compound	symmetry	method	result	lab value
FeO3Rh	R3c	r²SCAN+U	density 6.61 g/cm³	-
Ag2Cl7Sc	P-1	r²SCAN+rVV10	density 3.45 g/cm³; energy above competing phases 13 meV/atom; cohesive energy 3.31 eV/atom	-
Li10Ni4GeO11	P-1	r²SCAN+U	density 3.65 g/cm³; energy above competing phases 83 meV/atom	-
RuSe6Sn2	C2/m	r²SCAN+rVV10	density 6.19 g/cm³; energy above competing phases 248 meV/atom; cohesive energy 3.55 eV/atom; states at Fermi level 0.42 per eV per atom	-
niobium oxide phosphate	P-4m2	r2SCAN	density 4.04 g/cm³; energy above competing phases 24 meV/atom; cohesive energy 6.08 eV/atom	-
bismuth orthovanadate	Ama2	r2SCAN	density 7.07 g/cm³; energy above competing phases 69 meV/atom; cohesive energy 5.10 eV/atom	BiVO4 (pucherite, Pbcn): density 6.57 g/cm³
Al2O5Ru	C2/c	r2SCAN	density 5.29 g/cm³; energy above competing phases 58 meV/atom; cohesive energy 5.92 eV/atom	-
zinc aluminum sulfide	Cc	r2SCAN	density 2.66 g/cm³; cohesive energy 4.02 eV/atom	ZnAl2S4 (wurtzite, P63mc): density 2.63 g/cm³ (prepared at 1100 C, pycnometry)
RaAt2	Fm-3m	r2SCAN	density 6.47 g/cm³; energy above competing phases 12 meV/atom	-
FrMgNdPo3	Cmcm	r²SCAN+rVV10	density 6.78 g/cm³	-
O2Ta3	P4/mmm	r2SCAN	density 13.21 g/cm³; cohesive energy 7.39 eV/atom; states at Fermi level 0.523 per eV per atom	-
CoGa2O6Pt	I2_12_12_1	r²SCAN+U	density 7.42 g/cm³; energy above competing phases 90 meV/atom	-